## TiSi (space group Pnma), neutral missing silicon atom (V_{Si}), Si chemical potential set to that of the pure element
PBEsol on rescaled r2SCAN geometries results
remark: not checked against measurements
formation energy: 3.00 eV

## Ru2Al3 (space group I4/mmm), neutral missing aluminum atom (V_{Al}), lowest-energy Al site, referenced to elemental Al
DFT (r2SCAN) results
remark: not checked against measurements
formation energy: 3.29 eV

## WC (space group P-6m2), neutral C vacancy, removed C referred to the pure element
DFT (r2SCAN) results
remark: not checked against measurements
formation energy: 2.55 eV

## V2AlC (space group P63/mmc), neutral missing aluminum atom (Va_{Al}), Al chemical potential set to that of the pure element
DFT (r2SCAN) results
remark: not checked against measurements
formation energy: 3.03 eV

## IrSi (space group Pnma), neutral Si vacancy, removed Si referred to the pure element
r2SCAN+rVV10 on rescaled r2SCAN geometries results
remark: not checked against measurements
formation energy: 3.64 eV

## OsAl (space group Pm-3m), neutral missing osmium atom (V_{Os}), Os chemical potential set to that of the pure element
RPBE on rescaled r2SCAN geometries results
remark: not checked against measurements
formation energy: 1.30 eV

## NiSi (space group Pnma), neutral Ni vacancy, removed Ni referred to the pure element
r2SCAN+rVV10 on rescaled r2SCAN geometries results
remark: not checked against measurements
formation energy: 2.12 eV

## WSi2 (space group I4/mmm), neutral missing silicon atom (V_{Si}), Si chemical potential set to that of the pure element
RPBE on rescaled r2SCAN geometries results
remark: not checked against measurements; vacancy energies converge slowly with the cell's size in this crystal
formation energy: 1.74 eV

## TiC (space group Fm-3m), neutral missing titanium atom (V_{Ti}), reconstructed configuration, off-lattice host C atoms, Ti removed to a reservoir of the pure element
PBEsol on rescaled r2SCAN geometries results
remark: not checked against measurements
formation energy: 5.80 eV

## Zr (space group P63/mmc), neutral vacancy (V_{Zr})
r2SCAN+rVV10 on rescaled r2SCAN geometries results
remark: not checked against measurements
formation energy: 2.39 eV
observed: Zr (β (bcc), Im-3m): vacancy formation energy = 1.75 eV

## IrO2 (space group P42/mnm), neutral O vacancy, removed O referred to the pure element
RPBE on rescaled r2SCAN geometries results
remark: not checked against measurements
formation energy: 2.90 eV

## Ti2AlC (space group P63/mmc), neutral missing carbon atom (V_{C}), C chemical potential set to that of the pure element
PBEsol on rescaled r2SCAN geometries results
remark: not checked against measurements
formation energy: 3.17 eV

## Ru (space group P63/mmc), neutral vacancy (V_{Ru})
DFT (r2SCAN) results
remark: not checked against measurements
formation energy: 2.80 eV

## Mo3Si (space group Pm-3n), neutral Mo vacancy, removed Mo referred to the pure element
DFT (r2SCAN) results
remark: not checked against measurements
formation energy: 2.24 eV

## HfN (space group Fm-3m), neutral Hf vacancy, removed Hf referred to the pure element
DFT (r2SCAN) results
remark: not checked against measurements
formation energy: 1.29 eV

## TiAl (space group P4/mmm), neutral missing aluminum atom (V_{Al}), Al chemical potential set to that of the pure element
PBEsol on rescaled r2SCAN geometries results
remark: not checked against measurements; run without spin, though r2SCAN would give the crystal moments
formation energy: 2.88 eV

## Ti2CN (space group I41/amd), neutral missing titanium atom (V_{Ti}), Ti chemical potential set to that of the pure element
DFT (r2SCAN) results
remark: not checked against measurements
formation energy: 5.58 eV

## TiAl3 (space group I4/mmm), neutral missing aluminum atom (V_{Al}), lowest-energy Al site, referenced to elemental Al
PBEsol on rescaled r2SCAN geometries results
remark: not checked against measurements
formation energy: 2.56 eV

## ScAl (space group Pm-3m), neutral missing scandium atom (V_{Sc}), Sc chemical potential set to that of the pure element
RPBE on rescaled r2SCAN geometries results
remark: not checked against measurements
formation energy: 1.06 eV

## ZrN (space group Fm-3m), neutral N vacancy, removed N referred to the pure element
DFT (r2SCAN) results
remark: not checked against measurements
formation energy: 3.42 eV

## Mo (space group Im-3m), neutral vacancy (V_{Mo})
RPBE on rescaled r2SCAN geometries results
remark: not checked against measurements
formation energy: 2.77 eV
observed: Mo (Im-3m): vacancy formation energy = 3 eV (positron annihilation)

## PtAl2 (space group Fm-3m), neutral Pt vacancy, removed Pt referred to the pure element
DFT (r2SCAN) results
remark: not checked against measurements
formation energy: 3.88 eV

## TaSi2 (space group P6222), neutral Si vacancy, removed Si referred to the pure element
DFT (r2SCAN) results
remark: not checked against measurements
formation energy: 1.94 eV

## TaC (space group Fm-3m), neutral missing carbon atom (V_{C}), C chemical potential set to that of the pure element
RPBE on rescaled r2SCAN geometries results
remark: not checked against measurements
formation energy: 0.38 eV